CaHfPt10 [P6/mmm]; PET-OMat-S (machine-learned potential); incompressibility: 188 GPa